Crystal	System	Method	Remark	Result
a-InGaZnO4 (low density, 5.24 g/cc)	O atom (bonded to 1 Ga and 2 Zn at 1.83 to 2.01 Å), defect-free, quenched sample 5	r2SCAN with semicore states	such values missed their lab check; a learned potential made the glass	quadrupole coupling C_Q of ¹⁷O -4.59 MHz
a-In-Zn-O (cation ratio In:Zn = 1:3)	O atom (bonded to 1 In and 3 Zn; 2.66 Å from the defect) at an O vacancy holding one H (charge +1; as H on metal; the missing O was bonded to 1 In and 3 Zn; nearest metals Zn at 1.7 Å, In at 2.1 Å, Zn at 2.2 Å, Zn at 2.5 Å and Zn at 3.1 Å)	HSE06 on r2SCAN geometries	such values missed their lab check; a learned potential made the glass	quadrupole coupling C_Q of ¹⁷O 3.05 MHz
amorphous In-Ga-Zn-O (In:Ga:Zn = 1:3:2)	O atom (bonded to 2 In and 1 Ga at 1.84 to 2.15 Å), defect-free, quenched sample 2	LAK on r2SCAN geometries	such values missed their lab check; a learned potential made the glass	quadrupole coupling C_Q of ¹⁷O 5.21 MHz
amorphous In2O3 (a-In2O3)	O atom (bonded to 4 In; 3.67 Å from the defect) at interstitial H (charge -1; as a hydroxyl; nearest metals In at 2.7 Å, In at 2.9 Å, In at 2.9 Å, In at 3.0 Å and In at 3.2 Å)	r2SCAN	such values missed their lab check; a learned potential made the glass; the structure isn't a minimum in HSE06; it may ionize in a larger cell; metals trap two of the electrons, and in HSE06 such forms are almost never as stable as charge +1; includes a lasting rearrangement of the glass	quadrupole coupling C_Q of ¹⁷O -1.72 MHz; field-gradient asymmetry η 0.85
amorphous In-Ga-Zn-O (In:Ga:Zn = 2:2:1)	O atom (bonded to 3 Ga at 1.91 to 1.97 Å), defect-free, quenched sample 5	LAK on r2SCAN geometries	such values missed their lab check; a learned potential made the glass	quadrupole coupling C_Q of ¹⁷O 4.56 MHz
amorphous In-Ga-Zn-O (In:Ga:Zn = 5:1:6)	O atom (bonded to 4 In; 3.18 Å from the defect) at an O vacancy (charge +2; the missing O was bonded to 2 In and 2 Zn; nearest metals In at 2.5 Å, Zn at 2.6 Å, Zn at 2.6 Å, Zn at 2.6 Å and In at 2.7 Å)	HSE06 on r2SCAN geometries	such values missed their lab check; a learned potential made the glass	quadrupole coupling C_Q of ¹⁷O 3.92 MHz
amorphous In-Ga-Zn oxide (In:Ga:Zn = 4:2:3)	O atom (bonded to 2 In and 1 Zn; 3.14 Å from the defect) at an O vacancy holding one H (charge -1; as H on metal; the missing O was bonded to 1 In, 1 Ga and 1 Zn; nearest metals Ga at 1.4 Å, In at 1.8 Å, Zn at 2.2 Å, In at 3.2 Å and Zn at 3.3 Å)	LAK on r2SCAN geometries	such values missed their lab check; a learned potential made the glass; it may ionize in a larger cell; metals trap two of the electrons, and in HSE06 such forms are almost never as stable as charge +1	quadrupole coupling C_Q of ¹⁷O 4.44 MHz
a-In-Ga-O (cation ratio In:Ga = 1:2)	O atom (bonded to 1 In and 2 Ga; 3.44 Å from the defect) (the higher in coupling of 2 such) at an O vacancy (charge +2; the missing O was bonded to 1 In and 2 Ga; nearest metals Ga at 1.7 Å, Ga at 1.9 Å, In at 2.2 Å, In at 3.2 Å and Ga at 3.5 Å)	LAK on r2SCAN geometries	such values missed their lab check; a learned potential made the glass	quadrupole coupling C_Q of ¹⁷O 5.71 MHz
amorphous In-Ga-Zn-O (In:Ga:Zn = 1:1:2)	O atom (bonded to 1 In and 2 Zn at 1.92 to 2.11 Å), defect-free, quenched sample 4	LAK on r2SCAN geometries	such values missed their lab check; a learned potential made the glass	quadrupole coupling C_Q of ¹⁷O -1.35 MHz
amorphous In-Zn oxide (In:Zn = 1:1)	O atom (bonded to 2 In and 3 Zn at 1.95 to 2.50 Å), defect-free, quenched sample 4	HSE06 on r2SCAN geometries	such values missed their lab check; a learned potential made the glass	quadrupole coupling C_Q of ¹⁷O 3.18 MHz
a-In-Zn-O (cation ratio In:Zn = 5:1)	O atom (bonded to 3 In at 2.06 to 2.18 Å) (the higher in coupling of 2 such), defect-free, quenched sample 2	r2SCAN with semicore states	such values missed their lab check; a learned potential made the glass	quadrupole coupling C_Q of ¹⁷O 4.92 MHz
amorphous In-Ga-Zn-O (In:Ga:Zn = 3:1:1)	O atom (bonded to 1 In and 2 Ga at 1.81 to 2.11 Å), defect-free, quenched sample 3	r2SCAN with semicore states	such values missed their lab check; a learned potential made the glass	quadrupole coupling C_Q of ¹⁷O 4.91 MHz
amorphous In-Ga-Zn-O (In:Ga:Zn = 2:1:1)	O atom (bonded to 2 In and 2 Ga at 1.86 to 2.24 Å), defect-free, quenched sample 1	r2SCAN	such values missed their lab check; a learned potential made the glass	quadrupole coupling C_Q of ¹⁷O 2.81 MHz; field-gradient asymmetry η 0.42
amorphous Ga-Zn oxide (Ga:Zn = 1:5)	O atom (bonded to 1 Ga and 3 Zn; 2.97 Å from the defect) at interstitial H (charge +1; as a hydroxyl; nearest metals Zn at 2.4 Å, Zn at 2.6 Å, Zn at 2.6 Å, Zn at 3.0 Å and Ga at 3.0 Å)	HSE06 on r2SCAN geometries	such values missed their lab check; a learned potential made the glass	quadrupole coupling C_Q of ¹⁷O -2.06 MHz
amorphous Ga2O3 (a-Ga2O3)	O atom (bonded to 3 Ga; 3.08 Å from the defect) (the highest in coupling of 3 such) at an O vacancy (charge 0; the missing O was bonded to 3 Ga; nearest metals Ga at 1.3 Å, Ga at 1.8 Å, Ga at 1.9 Å, Ga at 3.2 Å and Ga at 3.4 Å)	LAK on r2SCAN geometries	such values missed their lab check; a learned potential made the glass; includes a lasting rearrangement of the glass	quadrupole coupling C_Q of ¹⁷O 6.09 MHz
amorphous In-Ga-Zn-O (In:Ga:Zn = 1:1:4)	O atom (bonded to 1 In, 1 Ga and 1 Zn; 2.55 Å from the defect) at an O vacancy holding two H (charge +2; as one H on metal and a hydroxyl; the missing O was bonded to 2 Ga and 1 Zn; nearest metals Ga at 1.8 Å, Zn at 1.9 Å, Ga at 2.0 Å, Ga at 3.2 Å and Ga at 3.4 Å)	HSE06 on r2SCAN geometries	such values missed their lab check; a learned potential made the glass	quadrupole coupling C_Q of ¹⁷O -4.61 MHz